tetragonal AlZn2RbS4 (space group I-42m, tetragonal) by GGA-PBEsol -> shear modulus (Hill average) 14.15 GPa, Young's modulus (Hill average) 38.74 GPa, elastic constant C11 88.92 GPa, elastic constant C12 64.95 GPa, elastic constant C13 44.95 GPa
tetragonal Al3As2Sb (space group I-4m2, tetragonal) by r²SCAN (remark: doubtful) -> mean electron effective mass 0.34 m_e
tetragonal Al6GaAs7 (space group I-4m2, tetragonal) by r²SCAN -> formation energy -0.6 eV/atom
cubic Pt3V (space group Pm-3m, cubic), -1% uniaxial strain along [111] by MN15-L (remark: doubtful) -> net magnetic moment 0.4 μB/atom; vs experiment: unstrained Pt3V (Cu3Au type, Pm-3m): saturation moment per atom = 0.0253 μB (atomically ordered)